[Pt(C2H3O2)(H2O)3]+ in water, square planar, singlet, ligand bound by 1 carboxyl O; ligand, in any protonation state: acetate by ωB97M-V/SMD//B3LYP-D4 with no outer waters → Wiberg bond order from Pt to the ligand's carboxyl O 0.46, lowest Wiberg bond order from Pt to water 0.32, highest Wiberg bond order from Pt to water 0.41